{"formula": "VAu", "sg": "No. 11", "xc": "PBEsol+D3(BJ)-ATM", "electronic DOS in a window of about ±0.2 eV centered on the Fermi energy [states/eV per atom]": 0.749, "avg. Fermi velocity vF [10⁵ m/s]": 3.275}
{"formula": "YAuAgIn", "sg": "F-43m", "case": "(110) surface, 9.7 Å film", "xc": "DFT-LDA", "electronic DOS in a window of about ±0.2 eV centered on the Fermi energy [states/eV per atom]": 0.582}
{"formula": "MgHf₂In₃(100) surface", "sg": "No. 65", "case": "4.2 Å thick film", "xc": "HSE06 hybrid DFT", "electronic DOS in a window of about ±0.2 eV centered on the Fermi energy [states/eV per atom]": 0.737}
{"formula": "BaIr₂PdGa₄(112̄0) surface", "sg": "No. 166", "case": "10.6 Å thick film", "xc": "HSE06 hybrid DFT", "remark": "doubtful", "electronic DOS in a window of about ±0.2 eV centered on the Fermi energy [states/eV per atom]": 0.345}